{"compound": "Mg and Ta co-doped wurtzite AlN (25% and 12.5% of cation sites, respectively)", "system": "(0001) film, -3% epitaxial strain, one Al30Mg12Ta6N48 SQS supercell", "method": "r2SCAN", "remark": "not checked against measurements", "basal-plane static dielectric constant at fixed strain": 8.61, "static k value along c at fixed strain": 10.31}
{"compound": "dimerized 2×1 (100) surface of Si0.5Ge0.5 with one hydrogen atom chemisorbed on each dimer atom", "system": "band of the bend of GeH bonded to three Si (2 modes per cell), computational cell 1.2 nm² in area", "method": "rev-vdW-DF2", "remark": "not checked against measurements; one random arrangement of the alloy", "infrared intensity per cell for polarization perpendicular to the surface [km/mol]": 0.3}
{"compound": "W (110), bare", "system": "reaction [C4H11O3P]* + Ru(tmm)(CO)3 → [C4H11O3P]Ru(tmm)(CO)2* + CO (Ru(tmm)(CO)3 = tricarbonyl(trimethylenemethane)ruthenium) at a full inhibitor layer of butylphosphonic acid (bound by BuPO3H2 → PC4H10O3* + ½ H2; 5.4 per nm²), less one molecule per cell,, cell footprint 1.48 nm², gas pressure set to 10 Pa", "method": "transition-state theory on optB88-vdW//r2SCAN+rVV10", "remark": "not checked against measurements; a structure isn't fully relaxed; from a constrained structure, not a true saddle; the reference layer relaxed to a lower form; with estimated vibrations", "log10 of the rate constant from the adsorbed state in s⁻¹ at 250 °C": -25.7}
{"compound": "amorphous In-Ga-Zn oxide (In:Ga:Zn = 1:1:2)", "system": "O atom (bonded to 1 In, 2 Ga and 1 Zn; 3.98 Å from the defect) at interstitial H (charge +1; as a hydroxyl; nearest metals Zn at 2.6 Å, In at 2.6 Å, In at 2.8 Å, Zn at 2.8 Å and Ga at 3.0 Å)", "method": "LAK on r2SCAN geometries", "remark": "such values missed their lab check; a learned potential made the glass", "¹⁷O quadrupolar coupling constant C_Q [MHz]": -3.57}
{"compound": "V_O in amorphous In-Ga-Zn-O (In:Ga:Zn = 1:3:6 at. ratio)", "system": "154-atom cell, configuration 4, Fermi energy at the conduction band edge, ½O2 reference", "method": "HSE06 (relaxed in HSE06)", "remark": "a learned potential made the glass; not checked against measurements; corrected for the glass's own relaxation", "formation energy of the most favorable site in the +2 charge state [eV]": 2.89}
{"compound": "InMe3 adsorbed on fluorinated wurtzite ZnO(10-10), with 11.9 F per nm²", "system": "coverage 0.75 per nm², reacted: split into InC2H6 (on F and O) and CH3 (on Zn), 1 In-C bond opened", "method": "RPBE-D3//r2SCAN+rVV10", "remark": "not checked against measurements; the surface is metastable, as it has a lower form; other products may be lower", "energy change on reactive adsorption of the gas-phase molecule (negative if exothermic) [eV]": -1.63}
{"compound": "pair of neutral B and Zr atoms in vacuum", "system": "putative electronic ground state", "method": "scalar-relativistic r2SCAN", "energy of the highest occupied orbital at an internuclear distance of 0.9 Å [eV]": -2.32, "energy of the highest occupied orbital at an internuclear distance of 1 Å [eV]": -2.50, "energy of the highest occupied orbital at an internuclear distance of 1.1 Å [eV]": -3.13, "energy of the highest occupied orbital at an internuclear distance of 1.2 Å [eV]": -3.67, "energy of the highest occupied orbital at an internuclear distance of 1.3 Å [eV]": -4.03, "energy of the highest occupied orbital at an internuclear distance of 1.4 Å [eV]": -3.99}
{"compound": "hydroxyl-covered α-Al2O3(0001) surface bearing 15.3 bridging OH groups nm⁻²", "system": "reaction O-H* + Hf(OtBu)4 → O-Hf(OtBu)3* + tBuOH (first ligand exchange), slab model with a 1.37 nm² lateral cell", "method": "transition-state theory on ωB97M-V//r2SCAN+rVV10", "remark": "r2SCAN+rVV10 missed its lab check on barriers; crowded by its periodic images", "log10 of the rate coefficient in s⁻¹ for crossing the barrier out of the adsorbed state at 100 °C": 7.5, "log10 of the rate coefficient in s⁻¹ for crossing the barrier out of the adsorbed state at 200 °C": 8.6, "log10 of the rate coefficient in s⁻¹ for crossing the barrier out of the adsorbed state at 300 °C": 9.4, "log10 of the rate coefficient in s⁻¹ for crossing the barrier out of the adsorbed state at 400 °C": 9.9}
{"compound": "SiH3(NMe2) adsorbed on bare NiSi(010), in the setting Pnma, whose b is the shortest axis", "system": "molecular adsorption, coverage 0.89 nm⁻²", "method": "vdW-DF2", "remark": "not checked against measurements; the thin slab distorts; the surface is metastable, as it has a lower form", "E_ads (negative for stable adsorption) [eV]": -0.37}
{"compound": "polar orthorhombic (Pca21) ZrO2 with Te on 12.5% of the cation sites", "system": "unstressed, a single quasi-random Zr28Te4O64 supercell, uniform P reversal in which polar and spacer layers trade places", "method": "r2SCAN+rVV10", "volume per cation at the transition state [Å^3]": 35.06, "theoretical E_gap (at the transition state) [eV]": 3.22}
{"compound": "low quartz (silicon dioxide)", "system": "defect pair of an O vacancy and F at the O position (V_O–F_O), charge state +1", "method": "r2SCAN", "remark": "such values missed their lab check", "initial-state O 1s core-level shift ΔEB with respect to the perfect crystal for the atom at 2.0 Å from the defect centre [eV]": 1.40, "initial-state O 1s core-level shift ΔEB with respect to the perfect crystal for the atom at 2.2 Å from the defect centre [eV]": 1.49, "initial-state O 1s core-level shift ΔEB with respect to the perfect crystal for the atom at 2.6 Å from the defect centre [eV]": 1.00, "initial-state O 1s core-level shift ΔEB with respect to the perfect crystal for the atom at 2.9 Å from the defect centre [eV]": 0.95, "initial-state O 1s core-level shift ΔEB with respect to the perfect crystal for the atom at 3.1 Å from the defect centre [eV]": 0.66, "initial-state O 1s core-level shift ΔEB with respect to the perfect crystal for the atom at 3.2 Å from the defect centre [eV]": 1.40}
{"compound": "Cu", "space_group": "Fm-3m", "system": "Al-B pair (Al on Cu's site and interstitial B), 108-site supercell, 4.06 Å apart, sharing 1 host neighbour, B beside 6 Cu", "method": "r2SCAN", "remark": "not checked against measurements; the lone B has another site of nearly the same energy; may not be converged with the k-mesh", "Eb (positive if bound) [eV]": 0.008}
{"compound": "shorted PbTiO3 FeCAP (P4mm phase, (001) orientation) with SrO-terminated SrRuO3(001) on both sides", "system": "17 cation planes thick, ending in TiO2, cubic perovskite SrRuO3 strained to fit the film, abrupt single-domain model, with Sn in place of all the outermost cations at its top interface, polarized toward the top interface, planes counted from the interface that the polarization points away from", "method": "r2SCAN+rVV10", "remark": "not checked against measurements", "g(EF) for cation layer 13 [per eV per cation]": 6.3e-06, "g(EF) for cation layer 14 [per eV per cation]": 1.4e-05, "g(EF) for cation layer 15 [per eV per cation]": 0.00039, "g(EF) for cation layer 16 [per eV per cation]": 0.00055, "g(EF) for cation layer 17 [per eV per cation]": 0.0032}
{"compound": "dissociative electron ionisation of an isolated SOBr molecule giving neutral SBr, O⁺ and 2 outgoing electrons", "method": "ωB97M-V//ωB97X-D3(BJ)", "remark": "not checked against measurements; unsure, as CCSD(T) disagrees", "minimum energy thermochemically required for the reaction at 0 K [eV]": 18.42}
{"compound": "β-gallium(III) oxide", "space_group": "No. 12", "system": "F interstitial defect (F_i)", "method": "DD-RSH-CAM", "remark": "a lower state may be missing; the guest may have taken a host atom's site; the carriers may be the host's own; a charge may not be stable; the host's gap may be too wide; this method missed its lab check", "(3+/2+) triple donor level above the valence band [eV]": 1.43, "(3+/2+) triple donor level below the conduction band [eV]": 4.32}
{"compound": "the gas-phase reaction Ru(chd)(CO)2 + Si(NH2)4 → RuH(NHSi(NH2)3)(chd)(CO)2", "system": "second reactant: a molecular model of an amino group; surface modeled: silicon nitride; chd: 1,3-cyclohexadiene", "method": "transition-state theory with Eckart tunneling on r2SCAN-D4//ωB97X-D3(BJ)", "remark": "not checked against measurements", "log10 k_HPL at 100 °C (k in cm³/molecule/s)": -26.2, "log10 k_HPL at 200 °C (k in cm³/molecule/s)": -24.0, "log10 k_HPL at 300 °C (k in cm³/molecule/s)": -22.6, "log10 k_HPL at 400 °C (k in cm³/molecule/s)": -21.5}
{"compound": "adsorbate-free In2O3(111) in the bixbyite structure", "system": "surface In atom (bonded to 5 O, and to O of the adsorbate; 1.2 Å below the adsorbate-free surface's top heavy atom; one of 2 alike) beside reacted acetic acid (split into C2H3O2 (on In) and H (on O)), surface coverage 0.56 nm⁻²", "method": "r2SCAN ΔSCF on r2SCAN+rVV10 geometries", "remark": "its calibration, in a metal, may not carry over; other products may be lower", "In 3d5/2 BE (vs. E_vac of the adsorbate-free surface, one-point calibration to experiment) [eV]": 449.55}
{"compound": "gas-phase reaction Ru(C2H5)Cp(CO) + C6H5OH → RuH(OC6H5)(C2H5)Cp(CO)", "system": "second reactant: a molecular model of a phenolic hydroxyl; surface modeled: an oxidised carbon mask, or a resist", "method": "r2SCAN-D4//ωB97X-D3(BJ)", "remark": "not checked against measurements", "activation enthalpy ΔH‡ at 298 K for the singlet pathway from isolated reactants [kJ/mol]": 55.1}
{"compound": "gaseous Si(iBu)Cl2", "system": "name: dichloro(isobutyl)silicon", "method": "ωB97M-V//ωB97X-D3(BJ)", "weight of Si-centered 3p orbitals in the vertical-ionization hole orbital [%]": 42, "weight of Cl-centered 3p orbitals in the vertical-ionization hole orbital [%]": 22, "weight of Si-centered 3s orbitals in the vertical-ionization hole orbital [%]": 18, "weight of C-centered 2p orbitals in the vertical-ionization hole orbital [%]": 9, "hole-orbital weight outside the occupied free-atom shells (vertical ionization) [%]": 5, "r_rms (ionized orbital, vertical ionization) [Å]": 1.9}
{"compound": "F on O's site in amorphous In-Ga-Zn oxide (In:Ga:Zn = 1:2:1)", "system": "at an O site originally bonded to Ga at 1.82 Å, Ga at 1.85 Å, Ga at 2.09 Å, Fermi level at the conduction band minimum, against ½F2 and ½O2", "method": "HSE06", "remark": "a learned potential made the glass; not checked against measurements; one site in one model; the ion has left its site, so it's more like an interstitial near a neutral vacancy", "formation energy of the defect in the -1 charge state [eV]": -0.11}
{"compound": "titanium monocarbide (TiC)", "space_group": "No. 225", "system": "Si dissolved, Δμi ≤ 0 and vacancy E_f ≥ 0 as the only bounds on the rich limits, no limits from other compounds", "method": "optB86b-vdW on r2SCAN geometries", "remark": "the same calculation in r2SCAN missed its lab check; this route is in doubt", "Ti-rich equilibrium activation enthalpy of diffusion via V_Ti, with its most stable site as the zero of energy [eV]": 9.86, "equilibrium activation energy for diffusion by the Ti vacancy mechanism, relative to its most stable site (C-rich limit) [eV]": 8.17}
{"compound": "Bi7 Cu4 S12", "space_group": "No. 12", "system": "r2SCAN-optimized geometry with lattice parameters b < c < a", "method": "LAK + Boltzmann transport with a constant mean free path", "remark": "the same calculation in r2SCAN missed its lab check; so anisotropic that a polycrystal's value can lie far from the mean", "apparent Hall density at T = 295 K based on the magnitude of the average RH [×10²² cm⁻³]": 0.0553, "μH(295 K) per nm of mean free path [cm2/V·s]": 12.9}
{"compound": "hydroxylated monoclinic HfO2(-111) slab carrying 2.3 bridging and 2.3 terminal OH groups per square nanometer", "system": "band of the umbrella of CH3 bonded to O (3 modes per cell) at the reacting site after the step O-H* + Hf(OMe)4 → O-Hf(OMe)3* + MeOH, computational cell 1.3 nm² in area", "method": "rev-vdW-DF2", "remark": "such values missed their lab check in r2SCAN+rVV10; the product may have lower forms", "harmonic band position averaged over modes with intensities as weights [cm^-1]": 1414}
{"compound": "single Mo atom on freestanding 1T-TiS2 monolayer with two S vacancies at nearest sites on opposite faces", "system": "adsorbed state, relaxed", "method": "r2SCAN+rVV10", "Bader partial charge of molybdenum [e]": 0.64, "Hirshfeld moment on Mo [μ_B]": 1.20, "total magnetisation [μ_B]": 2, "shortest Mo–S distance d_min [Å]": 2.34, "shortest Mo–Ti distance d_min [Å]": 2.55}